Computed values

Formula & Space group & Case & experimental value & Functional & Remark & Surface energy σ [J m-2] \\
\hline
(110)-oriented Au4 Ti1 surface & #87 & 9.1 Å thick film & - & WC & doubtful: it includes the strain energy of another functional's geometry & 1.49 \\
(11$\bar{2}$0)-oriented ordered Hg$_{0.5}$Zn$_{0.5}$Te surface & #160 & 4.4 Å thick film & - & DFT (PBEsol) & - & 0.19 \\
(111)-oriented alpha-lithia surface & - & 13.2 Å thick film & - & RPBE & - & 0.53 \\
Mn2Fe3 & Fmmm & (010) surface, 3.9 Å film & - & optB88-vdW & doubtful: it includes the strain energy of another functional's geometry & 2.80 \\
orthorhombic BaF2 & Pnma & (001) surface, 16.0 Å film & BaF2 (phase not stated): surface energy = 0.28 J/m² (78 K) & revPBE & doubtful: it includes the strain energy of another functional's geometry & 0.30 \\
Sr2N & R-3m & (11-20) surface, 5.7 Å film & - & r2SCAN+D3(BJ) & - & 0.81 \\
(100)-oriented tetragonal strontium magnesium tungstate surface & - & 11.0 Å thick film & - & DFT-LDA & - & 1.60 \\
(110)-oriented B2 caesium hydride surface & - & 5.4 Å thick film & - & DFT (PBE) & - & 0.14 \\